| Crystal | Symmetry | Case | Theory | Remark | Result |
|---|---|---|---|---|---|
| fluorinated α-Al$_{2}$O$_{3}$(0001) with 15.3 bridging F per nm² | - | recoil ejection of F from the surface, 25° off-normal (outward) kick at a random open azimuth on the outermost F atom, 2-fold F-Al bonded to the surface, 1.37 nm² surface cell at 0 K | r2SCAN | not checked against measurements | energy required to fully detach neutral F without re-optimisation of any atomic positions 7.85 eV |
| clean rhodium (111) surface | - | ordered monolayer of the phosphonic acid C6H7O3P (R-PO(OH)2 → RPO3H* + ½ H2, R = phenyl), molecular coverage 4.02 nm⁻², 2 per periodic cell | rev-vdW-DF2 | this kind of calculation missed its lab check; such tilts were far too large | mean tilt angle θ of the tails relative to the surface normal 29.5 deg |
| 2H-aluminum nitride | - | vacancy–S complex (V$_{N}$–S$_{N}$), charge +1, spin 1/2, about C1 symmetry, nucleus: Al with 2 N at 1.87 to 1.88 Å and 1 S at 2.27 Å, with the most spin | HSE06 | the isotropic part lacks core polarization | ²⁷Al principal hyperfine constant A$_{ii}$ (smallest in magnitude) 262 MHz; intermediate-magnitude principal component of A(²⁷Al) 266 MHz; largest-magnitude principal value of the ²⁷Al hyperfine tensor 331 MHz |
| HZO | Pc, No. 7 | vacancy–La complex (V$_{O}$–La$_{Hf}$), polar orthorhombic phase, Hf and Zr in alternate (001) planes, charge -2, spin 1/2, on the O site with 2 Hf and 1 Zr at a mean 2.11 Å, about C1 symmetry, nucleus: Zr with 7 O at 2.04 to 2.33 Å, 6.19 Å from the atom with the most spin | DD-PBE0 on HSE06 geometries | not checked against measurements | ⁹¹Zr quadrupole coupling constant C$_{Q}$ 35.8 MHz |
| gaseous ZrCl3(acac) | - | name: (acetylacetonato)trichlorozirconium | G0W0@ωB97X-D3(BJ)//ωB97X-D3(BJ) | not checked against measurements | E$_{B}$ of occupied level 25 (numbered from the HOMO, degenerate levels grouped) 23.7 eV; E$_{B}$ of occupied level 26 (numbered from the HOMO, degenerate levels grouped) 24.0 eV; E$_{B}$ of occupied level 27 (numbered from the HOMO, degenerate levels grouped) 24.8 eV; E$_{B}$ of occupied level 28 (numbered from the HOMO, degenerate levels grouped) 25.7 eV; E$_{B}$ of occupied level 29 (numbered from the HOMO, degenerate levels grouped) 32.5 eV; E$_{B}$ of occupied level 30 (numbered from the HOMO, degenerate levels grouped) 38.3 eV |
| monoclinic indium aluminum nitride InAl$_{7}$N$_{8}$ | Cm, No. 8 | K interstitial (K$_{i}$), atomically ordered alloy | r2SCAN | a lower state may be missing | N$_{unpaired}$ (q = +1) 0.0; N$_{unpaired}$ (q = 0) 1 |
| hydroxylated α-quartz SiO$_{2}$(0001) (9.7 geminal silanols/nm²) | - | ordered monolayer of the aminosilane C10H16F9NSi (O-H* + R-SiMe2(NMe2) → O-SiMe2R* + HNMe2, R = 1H,1H,2H,2H-perfluorohexyl), molecular coverage 2.44 nm⁻², 2 per periodic cell | rev-vdW-DF2 | this kind of calculation missed its lab check | SAM thickness (uncoated surface's top atom to molecules' top atom, H atoms excluded) 8.7 angstrom |
| wurtzite ZnO | P63mc | Co on Zn's site, neutral, 3 unpaired electrons, 1e20 defects/cm³, 300 K, relaxation-time approximation | PBEsol (partly with r2SCAN force constants) + T-matrix and Boltzmann transport | the same calculation in r2SCAN missed its lab check; leaves out scattering by the defect's spin or reorientation; the change in the bonds probably reaches beyond the atoms calculated; sensitive to a small gap between the defect's levels | 50% accumulation frequency of the lattice thermal conductivity 2.1 THz; phonon mean free path at 50% cumulative thermal conductivity 130 nm |